{"compound": "hafnon (hafnium(IV) silicate)", "system": "defect pair of phosphorus on the silicon site and a vacant hafnium site, charge 0, spin 1/2, about C1 symmetry, nucleus: P with 4 O at 1.50 to 1.56 Å, part of the defect, 4.4 Å from the atom with the most spin", "method": "DD-PBE0 on HSE06 geometries", "remark": "this charge is never the stable one; the isotropic part lacks core polarization", "isotropic component of the phosphorus-31 hyperfine tensor [MHz]": -0.27, "dipolar ³¹P hyperfine coupling T (A∥ = A_iso + 2T) [MHz]": 0.35}
{"compound": "zinc-blende gallium monophosphide", "space_group": "F-43m", "system": "defect pair of sulfur on the phosphorus site and a vacant gallium site, charge -1, spin 1/2, about Cs symmetry, nucleus: P with 4 Ga at 2.36 to 2.41 Å, 3.98 Å from the atom with the most spin, mean of 2 alike", "method": "DD-PBE0 on HSE06 geometries", "remark": "the isotropic part lacks core polarization", "isotropic component of the phosphorus-31 hyperfine tensor [MHz]": 30.2, "dipolar ³¹P hyperfine coupling T (A∥ = A_iso + 2T) [MHz]": 15.3}
{"compound": "zinc-blende indium monophosphide", "space_group": "F-43m", "system": "defect pair of carbon on the phosphorus site and phosphorus on the indium site, charge 0, spin 1/2, about Cs symmetry, nucleus: P with 3 In at 2.56 to 2.58 Å and 1 P at 2.60 Å, with the most spin", "method": "HSE06", "remark": "the isotropic part lacks core polarization", "isotropic component of the phosphorus-31 hyperfine tensor [MHz]": 800, "dipolar ³¹P hyperfine coupling T (A∥ = A_iso + 2T) [MHz]": 66.1}
{"compound": "ZrSiO4", "space_group": "I41/amd", "system": "P on Si's site next to a vacancy of Si, charge 0, spin 1/2, about Cs symmetry, nucleus: P with 4 O at 1.53 to 1.55 Å, part of the defect, 3.4 Å from the atom with the most spin", "method": "PBEsol on HSE06 geometries", "remark": "the isotropic part lacks core polarization; in a test radical the isotropic part was over 25% off the all-electron value", "isotropic component of the phosphorus-31 hyperfine tensor [MHz]": -0.35, "dipolar ³¹P hyperfine coupling T (A∥ = A_iso + 2T) [MHz]": 0.70}
{"compound": "3C-carborundum", "space_group": "F-43m", "system": "defect pair of phosphorus on the silicon site and a vacant carbon site, 3C polytype, charge +2, spin 1/2, about C3v symmetry, nucleus: P with 3 C at 1.82 Å, part of the defect and with the most spin", "method": "r2SCAN on HSE06 geometries", "remark": "the isotropic part lacks core polarization", "isotropic component of the phosphorus-31 hyperfine tensor [MHz]": 1076, "dipolar ³¹P hyperfine coupling T (A∥ = A_iso + 2T) [MHz]": 139}
{"compound": "wurtzite gallium mononitride", "system": "defect pair of lithium on the gallium site and phosphorus on the nitrogen site, charge -1, spin 1/2, about C3v symmetry, nucleus: P with 3 Ga at 2.24 Å and 1 Li at 2.37 Å, part of the defect and with the most spin", "method": "DD-PBE0 on HSE06 geometries", "remark": "the isotropic part lacks core polarization", "isotropic component of the phosphorus-31 hyperfine tensor [MHz]": 553, "dipolar ³¹P hyperfine coupling T (A∥ = A_iso + 2T) [MHz]": 193}